Computed values

SiCl* on Si-terminated tetragonal MoSi₂(112) precovered with 4.8 Si*/nm², lateral cell area: 1.24 nm² by rev-vdW-DF2 -> minimum Si-Si bond length between adsorbate and surface 2.27 angstrom, nearest surface Mo distance from adsorbate Si 2.60 angstrom, Si-Cl bond length of the adsorbed species 2.08 angstrom
SiH3SiH2SiH2 adsorbed on Si-terminated C54-TiSi2(111) by rev-vdW-DF2 -> minimum Si-Si bond length between adsorbate and surface 2.38 angstrom, nearest surface Ti distance from adsorbate Si 2.79 angstrom, nearest surface Si distance from adsorbate H 1.83 angstrom, nearest surface Ti distance from adsorbate H 1.85 angstrom, largest Si-H bond length inside the adsorbate 1.80 angstrom, length of the longest Si-Si bond within the adsorbed species 2.36 angstrom